r2SCAN gives Y2MgAu3Al4 (P-4m2) an electrons per atom (filled shells, Y 4d) of 2.1, a band centre from the Fermi level (filled shells, Y 4d) of -2.10 eV, an electrons per atom (filled shells, Au 5d) of 9.6, a band centre from the Fermi level (filled shells, Au 5d) of -5.60 eV, an electrons per atom (filled shells, Al 3p) of 2.6 and a band centre from the Fermi level (filled shells, Al 3p) of -2.97 eV.
r2SCAN gives hexagonal B6 Nb1 Y2 (P6/mmm) an electrons per atom (filled shells, Y 4d) of 2.1, a band centre from the Fermi level (filled shells, Y 4d) of -3.37 eV, an electrons per atom (filled shells, Nb 4d) of 3.9, a band centre from the Fermi level (filled shells, Nb 4d) of -2.73 eV, an electrons per atom (filled shells, B 2p) of 2.4 and a band centre from the Fermi level (filled shells, B 2p) of -3.81 eV.
r2SCAN predicts that SrPt3ZnB (P6/mmm) has an electrons per atom (filled shells, Pt 5d) of 9.1, a band centre from the Fermi level (filled shells, Pt 5d) of -3.87 eV, an electrons per atom (filled shells, Zn 3d) of 10, a band centre from the Fermi level (filled shells, Zn 3d) of -7.39 eV, an electrons per atom (filled shells, B 2p) of 2.6 and a band centre from the Fermi level (filled shells, B 2p) of -5.21 eV.
r2SCAN+rVV10 predicts that rhombohedral K3 Pa3 Pu1 Se8 (R-3m) has an electrons per atom (filled shells, K 3p) of 6.0, a band centre from the Fermi level (filled shells, K 3p) of -15.14 eV, an electrons per atom (filled shells, Pa 6d) of 2.4, an electrons per atom (filled shells, Pa 5f) of 1.8, a band centre from the Fermi level (filled shells, Pa 5f) of -1.03 eV and an electrons per atom (filled shells, Pu 6d) of 1.9.
r2SCAN gives tetragonal Au2 K1 O4 (I4_1/a) an electrons per atom (filled shells, K 3p) of 6.0, a band centre from the Fermi level (filled shells, K 3p) of -11.54 eV, an electrons per atom (filled shells, Au 5d) of 8.6, a band centre from the Fermi level (filled shells, Au 5d) of -4.40 eV, an electrons per atom (filled shells, O 2p) of 4.9 and a band centre from the Fermi level (filled shells, O 2p) of -3.03 eV.
r2SCAN predicts that monoclinic Ge2 Ir1 Mn1 (C2/m) has an electrons per atom (filled shells, Mn 3d) of 5.8, a band centre from the Fermi level (filled shells, Mn 3d) of -2.63 eV, an electrons per atom (filled shells, Ir 5d) of 8.0, a band centre from the Fermi level (filled shells, Ir 5d) of -3.43 eV, an electrons per atom (filled shells, Ge 4s) of 1.5 and a band centre from the Fermi level (filled shells, Ge 4s) of -9.27 eV.
r2SCAN+rVV10 gives orthorhombic ordered Cs0.5Li0.5CuCl2 (I222) an electrons per atom (filled shells, Cs 5p) of 6.0, a band centre from the valence band top (filled shells, Cs 5p) of -7.87 eV, an electrons per atom (filled shells, Cu 3d) of 9.8, a band centre from the valence band top (filled shells, Cu 3d) of -1.23 eV, an electrons per atom (filled shells, Cl 3p) of 5.7 and a band centre from the valence band top (filled shells, Cl 3p) of -3.76 eV.
r2SCAN predicts that La2MgPt3Al4 (P-4m2) has an electrons per atom (filled shells, La 5d) of 2.2, a band centre from the Fermi level (filled shells, La 5d) of -2.30 eV, an electrons per atom (filled shells, La 4f) of 0.2, a band centre from the Fermi level (filled shells, La 4f) of -1.86 eV, an electrons per atom (filled shells, Pt 5d) of 9.0 and a band centre from the Fermi level (filled shells, Pt 5d) of -3.61 eV.
r2SCAN gives YScIn (I4mm) an electrons per atom (filled shells, In 5p) of 2.5 and a band centre from the Fermi level (filled shells, In 5p) of -2.08 eV.
r2SCAN gives monoclinic Ga1 Ir1 Ni1 (C2/m) an electrons per atom (filled shells, Ni 3d) of 8.8, a band centre from the Fermi level (filled shells, Ni 3d) of -1.94 eV, an electrons per atom (filled shells, Ir 5d) of 8.1, a band centre from the Fermi level (filled shells, Ir 5d) of -3.03 eV, an electrons per atom (filled shells, Ga 4s) of 1.1 and a band centre from the Fermi level (filled shells, Ga 4s) of -7.80 eV.
r2SCAN gives monoclinic Ca1 O11 P2 Ta2 (C2/c) an electrons per atom (filled shells, Ta 5d) of 2.3, a band centre from the valence band top (filled shells, Ta 5d) of -3.97 eV, an electrons per atom (filled shells, P 3p) of 1.0, a band centre from the valence band top (filled shells, P 3p) of -5.04 eV, an electrons per atom (filled shells, O 2p) of 5.0 and a band centre from the valence band top (filled shells, O 2p) of -2.61 eV.
r2SCAN predicts that hexagonal Pt2 Si1 Sr1 (P6_222) has an electrons per atom (filled shells, Pt 5d) of 9.1, a band centre from the Fermi level (filled shells, Pt 5d) of -3.64 eV, an electrons per atom (filled shells, Si 3p) of 3.0 and a band centre from the Fermi level (filled shells, Si 3p) of -3.95 eV.
r2SCAN gives monoclinic F7 Ir1 Li3 (Cm) an electrons per atom (filled shells, Ir 5d) of 6.4, a band centre from the valence band top (filled shells, Ir 5d) of -3.29 eV, an electrons per atom (filled shells, F 2p) of 5.6 and a band centre from the valence band top (filled shells, F 2p) of -4.33 eV.
r2SCAN+rVV10 gives Ca3Cu2Zn2Bi4 (P-3m1) an electrons per atom (filled shells, Cu 3d) of 9.8, a band centre from the Fermi level (filled shells, Cu 3d) of -3.30 eV, an electrons per atom (filled shells, Zn 3d) of 10, a band centre from the Fermi level (filled shells, Zn 3d) of -7.98 eV, an electrons per atom (filled shells, Bi 6s) of 1.8 and a band centre from the Fermi level (filled shells, Bi 6s) of -11.66 eV.
r2SCAN gives monoclinic Li4 Se4 Th1 (C2/m) an electrons per atom (filled shells, Th 6d) of 2.4, an electrons per atom (filled shells, Th 5f) of 0.7, a band centre from the valence band top (filled shells, Th 5f) of -0.89 eV, an electrons per atom (filled shells, Se 4p) of 4.9 and a band centre from the valence band top (filled shells, Se 4p) of -1.38 eV.
r2SCAN predicts that orthorhombic Au1 Ni1 Rh1 Ti1 (Pmmm) has an electrons per atom (filled shells, Au 5d) of 9.5 and a band centre from the Fermi level (filled shells, Au 5d) of -5.94 eV.
r2SCAN+U predicts that monoclinic B1 O4 V2 (P2_1/c) has an electrons per atom (filled shells, V 3d) of 3.3, a band centre from the Fermi level (filled shells, V 3d) of -2.19 eV, an electrons per atom (filled shells, B 2p) of 1.0, a band centre from the Fermi level (filled shells, B 2p) of -7.84 eV, an electrons per atom (filled shells, O 2p) of 5.0 and a band centre from the Fermi level (filled shells, O 2p) of -5.94 eV.
r2SCAN+U predicts that NiV2O6 (P-31m) has an electrons per atom (filled shells, Ni 3d) of 8.1, a band centre from the valence band top (filled shells, Ni 3d) of -2.59 eV, an electrons per atom (filled shells, V 3d) of 2.8, a band centre from the valence band top (filled shells, V 3d) of -3.84 eV, an electrons per atom (filled shells, O 2p) of 4.8 and a band centre from the valence band top (filled shells, O 2p) of -2.88 eV.
r2SCAN gives tetragonal Ca1 Sc2 Y1 (P4mm) an electrons per atom (filled shells, Y 4d) of 2.2, a band centre from the Fermi level (filled shells, Y 4d) of -1.08 eV, an electrons per atom (filled shells, Sc 3d) of 1.8 and a band centre from the Fermi level (filled shells, Sc 3d) of -0.96 eV.
r2SCAN predicts that dolomite-type BaSn(BO3)2 has an electrons per atom (filled shells, Ba 5p) of 5.9, a band centre from the valence band top (filled shells, Ba 5p) of -10.03 eV, an electrons per atom (filled shells, Sn 5s) of 0.6, a band centre from the valence band top (filled shells, Sn 5s) of -7.27 eV, an electrons per atom (filled shells, Sn 5p) of 1.0 and a band centre from the valence band top (filled shells, Sn 5p) of -4.73 eV.
r2SCAN+U predicts that rhombohedral F6 Ge1 Mn1 Na2 (R3) has an electrons per atom (filled shells, Mn 3d) of 5.1, a band centre from the valence band top (filled shells, Mn 3d) of -2.35 eV, an electrons per atom (filled shells, Ge 4s) of 1.8, a band centre from the valence band top (filled shells, Ge 4s) of -5.10 eV, an electrons per atom (filled shells, Ge 4p) of 0.8 and a band centre from the valence band top (filled shells, Ge 4p) of -5.45 eV.
r2SCAN gives Ba4In3Sn (Pmm2) an electrons per atom (filled shells, Ba 5p) of 6.0, a band centre from the Fermi level (filled shells, Ba 5p) of -14.15 eV, an electrons per atom (filled shells, In 5s) of 1.5, a band centre from the Fermi level (filled shells, In 5s) of -5.00 eV, an electrons per atom (filled shells, In 5p) of 2.8 and a band centre from the Fermi level (filled shells, In 5p) of -1.27 eV.
r2SCAN gives orthorhombic Mg5 Sc6 Tl1 (Cmmm) an electrons per atom (filled shells, Sc 3d) of 2.0, a band centre from the Fermi level (filled shells, Sc 3d) of -1.00 eV, an electrons per atom (filled shells, Tl 6s) of 1.5, a band centre from the Fermi level (filled shells, Tl 6s) of -7.14 eV, an electrons per atom (filled shells, Tl 6p) of 3.3 and a band centre from the Fermi level (filled shells, Tl 6p) of -2.07 eV.
r2SCAN predicts that CoNiCuGe (F-43m) has an electrons per atom (filled shells, Co 3d) of 7.9, a band centre from the Fermi level (filled shells, Co 3d) of -2.33 eV, an electrons per atom (filled shells, Ni 3d) of 8.9, a band centre from the Fermi level (filled shells, Ni 3d) of -2.13 eV, an electrons per atom (filled shells, Cu 3d) of 9.7 and a band centre from the Fermi level (filled shells, Cu 3d) of -3.23 eV.
r2SCAN predicts that monoclinic La1 Mg1 O6 Sr1 Ta1 (Pc) has an electrons per atom (filled shells, La 5d) of 1.2, a band centre from the valence band top (filled shells, La 5d) of -2.31 eV, an electrons per atom (filled shells, La 4f) of 0.2, a band centre from the valence band top (filled shells, La 4f) of -1.34 eV, an electrons per atom (filled shells, Ta 5d) of 2.3 and a band centre from the valence band top (filled shells, Ta 5d) of -3.19 eV.
r2SCAN gives hexagonal B4 Ti1 V1 (P6/mmm) an electrons per atom (filled shells, Ti 3d) of 2.9, a band centre from the Fermi level (filled shells, Ti 3d) of -3.52 eV, an electrons per atom (filled shells, V 3d) of 3.9, a band centre from the Fermi level (filled shells, V 3d) of -3.39 eV, an electrons per atom (filled shells, B 2p) of 2.6 and a band centre from the Fermi level (filled shells, B 2p) of -5.87 eV.
r2SCAN+U predicts that triclinic CaZnMn(AsO4)2(OH)·H2O (P1) has an electrons per atom (filled shells, As 4s) of 0.5, a band centre from the valence band top (filled shells, As 4s) of -9.01 eV, an electrons per atom (filled shells, As 4p) of 1.2, a band centre from the valence band top (filled shells, As 4p) of -5.14 eV, an electrons per atom (filled shells, O 2p) of 5.1 and a band centre from the valence band top (filled shells, O 2p) of -3.22 eV.
r2SCAN gives SrRhPdGe2 (I-4m2) an electrons per atom (filled shells, Rh 4d) of 8.5, a band centre from the Fermi level (filled shells, Rh 4d) of -2.76 eV, an electrons per atom (filled shells, Pd 4d) of 9.3, a band centre from the Fermi level (filled shells, Pd 4d) of -3.85 eV, an electrons per atom (filled shells, Ge 4s) of 1.5 and a band centre from the Fermi level (filled shells, Ge 4s) of -9.04 eV.
r2SCAN gives trigonal Bi1 O6 Pd1 Sn1 (P-31c) an electrons per atom (filled shells, Bi 6s) of 1.5, a band centre from the Fermi level (filled shells, Bi 6s) of -8.93 eV, an electrons per atom (filled shells, Bi 6p) of 1.2, a band centre from the Fermi level (filled shells, Bi 6p) of -4.62 eV, an electrons per atom (filled shells, Pd 4d) of 7.8 and a band centre from the Fermi level (filled shells, Pd 4d) of -4.23 eV.
r2SCAN gives hexagonal Au3 Sb4 V2 (P6_3/mmc) an electrons per atom (filled shells, Sb 5p) of 3.5 and a band centre from the Fermi level (filled shells, Sb 5p) of -3.55 eV.
r2SCAN predicts that hexagonal In3 Sc5 Y1 (P6_3/mcm) has an electrons per atom (filled shells, Y 4d) of 2.2, a band centre from the Fermi level (filled shells, Y 4d) of -1.52 eV, an electrons per atom (filled shells, Sc 3d) of 1.8, a band centre from the Fermi level (filled shells, Sc 3d) of -1.19 eV, an electrons per atom (filled shells, In 5s) of 1.2 and a band centre from the Fermi level (filled shells, In 5s) of -5.83 eV.
r2SCAN predicts that triclinic NaBaP3O9·3H2O (P-1) has an electrons per atom (filled shells, O 2p) of 5.0 and a band centre from the valence band top (filled shells, O 2p) of -2.52 eV.